DFT results

h-BN (P63/mmc), Si on B's site next to a vacancy of N, at the measured lattice, charge +1, spin 1/2, about C2 symmetry, nucleus: Si with 2 N at 1.71 Å, part of the defect, 2.21 Å from the atom with the most spin by HSE06 (remark: the isotropic part lacks core polarization) → isotropic ²⁹Si hyperfine coupling a 135 MHz, axial ²⁹Si hyperfine coupling b (A∥ = a + 2b) -22.6 MHz
diamond cubic Si (Fd-3m), V<sub>Si</sub>-Bi<sub>Si</sub> complex, charge 0, spin 1/2, about Cs symmetry, nucleus: Si with 4 Si at 2.36 Å, 3.84 Å from the atom with the most spin, mean of 2 alike by HSE06 (remark: the ground state is unsure; may be spin-contaminated; the isotropic part lacks core polarization) → isotropic ²⁹Si hyperfine coupling a -24.7 MHz, axial ²⁹Si hyperfine coupling b (A∥ = a + 2b) -4.35 MHz
Hf1 O4 Si1 (I4<sub>1</sub>/amd), Ni<sub>Hf</sub> defect, charge -1, spin 3/2, about Cs symmetry, nucleus: Si with 4 O at 1.62 Å, 2.82 Å from the atom with the most spin by DD-PBE0 on HSE06 geometries (remark: the isotropic part lacks core polarization) → isotropic ²⁹Si hyperfine coupling a 5.45 MHz, axial ²⁹Si hyperfine coupling b (A∥ = a + 2b) 0.53 MHz
3C-SiC (F-43m), Mn<sub>Si</sub> defect, 3C polytype, charge -2, spin 5/2, about Td symmetry, nucleus: Si with 4 C at 1.82 to 1.90 Å, 3.08 Å from the atom with the most spin, mean of 12 alike by DD-PBE0 on HSE06 geometries (remark: the isotropic part lacks core polarization) → isotropic ²⁹Si hyperfine coupling a -5.26 MHz, axial ²⁹Si hyperfine coupling b (A∥ = a + 2b) -0.38 MHz
cubic GaAs, H<sub>i</sub>-Si<sub>Ga</sub> complex, charge +1, spin 1/2, about C3v symmetry, nucleus: Si with 1 H at 1.54 Å and 3 As at 2.36 Å, part of the defect, 3.4 Å from the atom with the most spin by HSE06 (remark: this charge is never the stable one; the isotropic part lacks core polarization) → isotropic ²⁹Si hyperfine coupling a -237 MHz, axial ²⁹Si hyperfine coupling b (A∥ = a + 2b) -27.0 MHz
zinc-blende Si<sub>0.5</sub>Ge<sub>0.5</sub>, O<sub>i</sub>-P<sub>Ge</sub> complex, an ordered alloy, charge 0, spin 1/2, about Cs symmetry, nucleus: Si with 1 P at 2.32 Å and 3 Ge at 2.37 to 2.41 Å, 2.32 Å from the atom with the most spin, mean of 2 alike by PBEsol on HSE06 geometries (remark: this charge is never the stable one; probably depends on the cell's size; sensitive to the k-mesh; the isotropic part lacks core polarization) → isotropic ²⁹Si hyperfine coupling a -37.7 MHz, axial ²⁹Si hyperfine coupling b (A∥ = a + 2b) -4.05 MHz
β-Si<sub>3</sub>N<sub>4</sub> (P6<sub>3</sub>/m), vanadium-for-silicon substitution, charge -1, spin 1, about Cs symmetry, nucleus: Si with 4 N at 1.68 to 1.74 Å, 3.07 Å from the atom with the most spin by HSE06 (remark: the isotropic part lacks core polarization) → isotropic ²⁹Si hyperfine coupling a -7.46 MHz, axial ²⁹Si hyperfine coupling b (A∥ = a + 2b) -0.78 MHz
alpha-quartz SiO<sub>2</sub> (P3<sub>2</sub>21), Ga<sub>Si</sub>-Al<sub>Si</sub> complex, charge -1, spin 1/2, about C1 symmetry, nucleus: Si with 4 O at 1.58 to 1.62 Å, 3.4 Å from the atom with the most spin by HSE06 (remark: the isotropic part lacks core polarization) → isotropic ²⁹Si hyperfine coupling a 0.97 MHz, axial ²⁹Si hyperfine coupling b (A∥ = a + 2b) -0.38 MHz